DFT results

HfSn2GeO8 in Immm, #71 / DFT (r2SCAN) / median optical transition energy E_med: 9.765 eV
Fe2Si3Ge5As3P5 in P1, #1 / r²SCAN+rVV10 / median optical transition energy E_med: 3.715 eV
MgZnAg4Si2S8 in Amm2 / mBJ / median optical transition energy E_med: 7.438 eV
Y3BiMo4N12 in C2 / DSH / median optical transition energy E_med: 5.641 eV
AlGa3TeSeS2 in Cm, #8 / HSE06+D3(BJ) / median optical transition energy E_med: 5.768 eV
RbCsAu4As2 in F222 / hybrid DFT (HSE06) / median optical transition energy E_med: 2.954 eV
YCuMo2O8 in P-1, #2 / DFT-PBEsol / median optical transition energy E_med: 4.711 eV
LiRhSe2 in P-3m1, #164, neutral interstitial argon atom (Ar_i), cell size N_atoms = 36 / rVV10 / median optical transition energy E_med: 1.624 eV
Ag4B4TeSSe6 in P1 / evGW0@PBEsol / median optical transition energy E_med: 5.492 eV
Cu4In4SeS7 in Imm2, #44 / B3LYP / median optical transition energy E_med: 6.221 eV
cubic BAs in F-43m, #216 / MGGAC / median optical transition energy E_med: 6.528 eV
Cu2CdGeS2Te2 in P1 / DFT (r2SCAN) / median optical transition energy E_med: 3.589 eV